{"compound": "monoclinic Ta10ZrV", "space_group": "C2/m, No. 12", "method": "PBEsol+DMFT", "highest long-lived on-site d-electron moment in the paramagnetic (PM) phase [μB]": 0.679, "largest unscreened (instantaneous) d-shell local moment [μB]": 1.992, "QP mass enhancement": 1.091}
{"compound": "Ni8Sn", "space_group": "I4/mmm", "system": "+1.5% biaxial strain in the (001) plane", "method": "PBEsol+DMFT", "highest long-lived on-site d-electron moment in the paramagnetic (PM) phase [μB]": 0.254, "largest unscreened (instantaneous) d-shell local moment [μB]": 1.028, "QP mass enhancement": 2.036}
{"compound": "orthorhombic La2Pd2O3N", "space_group": "Fmmm, No. 69", "method": "PBEsol+DMFT", "highest long-lived on-site d-electron moment in the paramagnetic (PM) phase [μB]": 0.143, "largest unscreened (instantaneous) d-shell local moment [μB]": 0.930, "QP mass enhancement": 1.367}
{"compound": "hexagonal Co9NiIr2", "space_group": "P-62m, No. 189", "method": "PBEsol+DMFT", "highest long-lived on-site d-electron moment in the paramagnetic (PM) phase [μB]": 0.860, "largest unscreened (instantaneous) d-shell local moment [μB]": 1.658, "QP mass enhancement": 2.151}
{"compound": "tetragonal PdNi2Al", "space_group": "P4/mmm, No. 123", "method": "PBEsol+DMFT", "highest long-lived on-site d-electron moment in the paramagnetic (PM) phase [μB]": 0.232, "largest unscreened (instantaneous) d-shell local moment [μB]": 1.009, "QP mass enhancement": 1.860}
{"compound": "CoPt3", "space_group": "C2/m", "system": "+1.2% biaxial strain in the (001) plane", "method": "PBEsol+DMFT", "highest long-lived on-site d-electron moment in the paramagnetic (PM) phase [μB]": 1.740, "largest unscreened (instantaneous) d-shell local moment [μB]": 1.961, "QP mass enhancement": 3.392}
{"compound": "Rb2NaAgTiSe4", "space_group": "C222", "method": "PBEsol+DMFT", "highest long-lived on-site d-electron moment in the paramagnetic (PM) phase [μB]": 0.000, "largest unscreened (instantaneous) d-shell local moment [μB]": 1.513}
{"compound": "orthorhombic Ca2MgCo2", "space_group": "Immm, No. 71", "system": "using the Ca2MgRh2 cell parameters", "method": "PBEsol+DMFT", "highest long-lived on-site d-electron moment in the paramagnetic (PM) phase [μB]": 0.756, "largest unscreened (instantaneous) d-shell local moment [μB]": 1.413, "QP mass enhancement": 2.731}